Simulation summary

crystal	symmetry	case	theory	remark	result
TiNb2Si2C5	P3m1	-	HSE06	-	density of states within about 0.2 eV of the Fermi energy 0.322 states/eV per atom
tetragonal SrYSn4	I-4m2	-	r2SCAN	-	density of states within about 0.2 eV of the Fermi energy 0.400 states/eV per atom
rhombohedral Cu2Pb3Se2Te3	R3m	-	r2SCAN	-	density of states within about 0.2 eV of the Fermi energy 0.515 states/eV per atom
tetragonal TiNbCu2	P4/mmm	-	r2SCAN-L	-	density of states within about 0.2 eV of the Fermi energy 0.939 states/eV per atom; Fermi velocity averaged over the Fermi surface 4.127 10⁵ m/s
cubic W7Ge	Pm-3	at the lattice parameters of V7Ge	r2SCAN	-	density of states within about 0.2 eV of the Fermi energy 0.486 states/eV per atom
cubic LiMgIrSn	F-43m	-	PBEsol	-	density of states within about 0.2 eV of the Fermi energy 0.412 states/eV per atom; Fermi velocity averaged over the Fermi surface 7.671 10⁵ m/s; Voigt–Reuss–Hill shear modulus 49.86 GPa; E_VRH 130.0 GPa; elastic stiffness coefficient c11 142.2 GPa; elastic stiffness coefficient c12 94.70 GPa
cubic ZrAu2Ga	Fm-3m	-	MS-PBEl	-	density of states within about 0.2 eV of the Fermi energy 0.331 states/eV per atom
tetragonal ZrNbZn	I4mm	-	N12	doubtful	density of states within about 0.2 eV of the Fermi energy 0.977 states/eV per atom; Fermi velocity averaged over the Fermi surface 2.884 10⁵ m/s
monoclinic FrAgF5	C2/m	+2% biaxial strain in (010), no Poisson relaxation	MGGAC	-	density of states within about 0.2 eV of the Fermi energy 0.078 states/eV per atom
orthorhombic NbTi2CN2	Amm2	-	HISS+SOC	-	density of states within about 0.2 eV of the Fermi energy 0.301 states/eV per atom
tetragonal V3PdCu	I4mm	-	r2SCAN	-	density of states within about 0.2 eV of the Fermi energy 0.829 states/eV per atom; Drude plasma energy ħω_p averaged over directions 3.590 eV; intraband plasma frequency ωp (E ∥ ab) 3.991 eV; intraband plasma energy for polarisation parallel to the c axis 2.609 eV; directionally averaged resistivity–mean free path product 12.53 10⁻¹⁶ Ω m²; in-plane ρ0 × λ (⊥ c) 9.819 10⁻¹⁶ Ω m²
hexagonal Y2NS	P63/mmc	-	PBEsol	-	density of states within about 0.2 eV of the Fermi energy 0.348 states/eV per atom; Voigt–Reuss–Hill shear modulus 86.56 GPa; E_VRH 212.3 GPa; elastic stiffness coefficient c11 228.4 GPa; elastic stiffness coefficient c12 72.78 GPa; elastic stiffness coefficient c13 77.29 GPa
orthorhombic TiTa3	Immm	at 8 GPa	PBEsol	-	density of states within about 0.2 eV of the Fermi energy 1.554 states/eV per atom; Fermi velocity averaged over the Fermi surface 3.598 10⁵ m/s
hexagonal LaPt4Ag	P-6m2	-	r2SCAN	-	density of states within about 0.2 eV of the Fermi energy 0.602 states/eV per atom; Drude plasma energy ħω_p averaged over directions 3.400 eV; intraband plasma frequency ωp (E ∥ ab) 3.287 eV; intraband plasma energy for polarisation parallel to the c axis 3.614 eV; directionally averaged resistivity–mean free path product 18.70 10⁻¹⁶ Ω m²; in-plane ρ0 × λ (⊥ c) 19.95 10⁻¹⁶ Ω m²
cubic TiPt2Al	Fm-3m	at the lattice parameters of TiCu2Al	HSE06	-	density of states within about 0.2 eV of the Fermi energy 0.562 states/eV per atom; Fermi velocity averaged over the Fermi surface 5.413 10⁵ m/s
tetragonal Au2CoSnS4	I-42m	-	MGGAC	-	density of states within about 0.2 eV of the Fermi energy 0.633 states/eV per atom
BaPdGeSi2	I4mm	-	mBEEF	-	density of states within about 0.2 eV of the Fermi energy 0.346 states/eV per atom
Li3MoSe3F3	R3	-	revTPSS	-	density of states within about 0.2 eV of the Fermi energy 0.037 states/eV per atom
MgPt3Ag2	P-3m1	-	PBEsol	-	density of states within about 0.2 eV of the Fermi energy 0.289 states/eV per atom; elastic stiffness coefficient c11 270.4 GPa; elastic stiffness coefficient c12 140.3 GPa; elastic stiffness coefficient c13 100.8 GPa; elastic stiffness coefficient c33 306.6 GPa; elastic stiffness coefficient c44 31.17 GPa
rhombohedral CaCu4As2	R-3m	-	SOGGA	-	density of states within about 0.2 eV of the Fermi energy 0.224 states/eV per atom
hexagonal TiNiGe	P-62m	-	r2SCAN+rVV10	-	density of states within about 0.2 eV of the Fermi energy 0.586 states/eV per atom
cubic TaGe	P213	-	LAK	-	density of states within about 0.2 eV of the Fermi energy 0.276 states/eV per atom
hexagonal ZrZn2	P63/mmc	-	r2SCAN+SOC	-	density of states within about 0.2 eV of the Fermi energy 0.310 states/eV per atom
α-titanium	P63/mmc	under biaxial strain of +2.4% in the (10-10) plane	HISS	-	density of states within about 0.2 eV of the Fermi energy 0.570 states/eV per atom; Fermi velocity averaged over the Fermi surface 4.222 10⁵ m/s; strain energy Es 15.33 meV per atom; mean biaxial stress (tension positive) 6.142 GPa